First-principles data

| compound | case | functional | remark | thermochemical threshold energy at 0 K [eV] |
|---|---|---|---|---|
| the gas-phase ion-pair formation e⁻ + Ni(dmamp)2 → Ni(dmamp)⁻ + dmamp⁺ (rearranged) + e⁻ | dmamp: 1-dimethylamino-2-methyl-2-propoxo | B2GP-PLYP-D3(BJ)//ωB97X-D3(BJ) | not checked against measurements; a ground state's spin is unsure; an electronic state is unsure | 9.44 |